Q: What does PET-MAD-S 1.6 (machine-learned potential) give for ZrYHCl (R3m)?
A: The elastic constant C44 is 37.23 GPa, the Poisson's ratio (Hill average) is 0.263, the longitudinal speed of sound in a polycrystal is 4.983 km/s, the transverse speed of sound in a polycrystal is 2.825 km/s and the elastic Debye temperature is 347.6 K.

Q: What does PET-MAD-S 1.6 (machine-learned potential) give for MgBa₂S₂I₂ (I4/mmm)?
A: The elastic constant C44 is 13.11 GPa, the Poisson's ratio (Hill average) is 0.259, the longitudinal speed of sound in a polycrystal is 3.571 km/s, the transverse speed of sound in a polycrystal is 2.036 km/s and the elastic Debye temperature is 211.9 K.

Q: What does PET-MAD-S 1.6 (machine-learned potential) give for InRh₃Mg₂ (P4/mmm)?
A: The elastic constant C44 is 80.62 GPa, the Poisson's ratio (Hill average) is 0.240, the longitudinal speed of sound in a polycrystal is 5.170 km/s, the transverse speed of sound in a polycrystal is 3.024 km/s and the elastic Debye temperature is 402.2 K.

Task: estimate the PET-OMAD-S (machine-learned potential) result for AgCuZnGeTe4 (I-4).
Answer: elastic constant C44 26.01 GPa and Poisson's ratio (Hill average) 0.341

Task: estimate the MACE-MPA-0 (machine-learned potential) result for Cu₄Pd₄Mn (I4/mmm).
Answer: elastic constant C44 87.18 GPa, Poisson's ratio (Hill average) 0.324, longitudinal speed of sound in a polycrystal 4.770 km/s, transverse speed of sound in a polycrystal 2.434 km/s and elastic Debye temperature 338.0 K

Task: estimate the PET-OMat-S (machine-learned potential) result for IrLaAs₂ (R-3m).
Answer: elastic constant C44 63.06 GPa, Poisson's ratio (Hill average) 0.310, longitudinal speed of sound in a polycrystal 4.348 km/s, transverse speed of sound in a polycrystal 2.280 km/s and elastic Debye temperature 275.9 K

Task: estimate the MACE-MPA-0 (machine-learned potential) result for In2GaAs2Sb (I-4m2).
Answer: elastic constant C44 30.45 GPa, Poisson's ratio (Hill average) 0.311, Vickers hardness (empirical estimate) 3.171 GPa, longitudinal speed of sound in a polycrystal 3.801 km/s, transverse speed of sound in a polycrystal 1.990 km/s and elastic Debye temperature 213.8 K

Task: estimate the PET-OMat-S (machine-learned potential) result for MoMnIn₂O₆ (R3).
Answer: elastic constant C44 42.41 GPa, highest zone-centre vibration of the computed cell 589.5 cm⁻¹, Poisson's ratio (Hill average) 0.367, longitudinal speed of sound in a polycrystal 5.623 km/s, transverse speed of sound in a polycrystal 2.580 km/s and elastic Debye temperature 370.8 K

Q: What does PET-OMAD-S (machine-learned potential) give for Al₄RhLa₂Ge₂ (I4/mmm)?
A: The elastic constant C44 is 20.52 GPa, the Poisson's ratio (Hill average) is 0.312, the longitudinal speed of sound in a polycrystal is 4.728 km/s, the transverse speed of sound in a polycrystal is 2.473 km/s and the elastic Debye temperature is 301.8 K.

Q: What does PBEsol give for YCaPS (R3m)?
A: The elastic constant C44 is 56.15 GPa, the Poisson's ratio (Hill average) is 0.218, the longitudinal speed of sound in a polycrystal is 6.205 km/s, the transverse speed of sound in a polycrystal is 3.724 km/s and the elastic Debye temperature is 434.6 K.

Task: estimate the MACE-MPA-0 (machine-learned potential) result for In₅PdDy₃ (P-62m).
Answer: elastic constant C44 49.39 GPa, highest zone-centre vibration of the computed cell 145.5 cm⁻¹, Poisson's ratio (Hill average) 0.264, longitudinal speed of sound in a polycrystal 3.482 km/s, transverse speed of sound in a polycrystal 1.973 km/s and elastic Debye temperature 224.7 K

Q: What does MACE-MPA-0 (machine-learned potential) give for Pt₃Rh (Fmmm)?
A: The elastic constant C44 is 94.74 GPa, the Poisson's ratio (Hill average) is 0.364, the longitudinal speed of sound in a polycrystal is 4.304 km/s, the transverse speed of sound in a polycrystal is 1.992 km/s and the elastic Debye temperature is 269.2 K.

Task: estimate the SevenNet-0 (machine-learned potential) result for Rh₃BSn (P4/mbm).
Answer: elastic constant C44 24.54 GPa, Poisson's ratio (Hill average) 0.405, longitudinal speed of sound in a polycrystal 4.625 km/s, transverse speed of sound in a polycrystal 1.850 km/s and elastic Debye temperature 257.5 K

Q: What does PET-OMat-S+D3(BJ) (machine-learned potential) give for Cd₂SSe (I-42d)?
A: The elastic constant C44 is 22.76 GPa, the Poisson's ratio (Hill average) is 0.371, the longitudinal speed of sound in a polycrystal is 3.784 km/s, the transverse speed of sound in a polycrystal is 1.714 km/s and the elastic Debye temperature is 192.0 K.

Q: What does PET-OMat-S (machine-learned potential) give for Al₃AgSc₃Ge₂ (P-62m)?
A: The elastic constant C44 is 57.58 GPa, the Poisson's ratio (Hill average) is 0.301, the longitudinal speed of sound in a polycrystal is 5.509 km/s, the transverse speed of sound in a polycrystal is 2.938 km/s and the elastic Debye temperature is 371.1 K.

Q: What does PET-OMat-S (machine-learned potential) give for PtPd₃Co₈Ni₄ (P3m1)?
A: The elastic constant C44 is 67.16 GPa, the highest zone-centre vibration of the computed cell is 300.5 cm⁻¹, the energy of mixing from NiCo2Pd and NiCo2Pt in the P3m1 structure is -1.261 meV/atom, the Poisson's ratio (Hill average) is 0.306, the longitudinal speed of sound in a polycrystal is 5.388 km/s and the transverse speed of sound in a polycrystal is 2.847 km/s.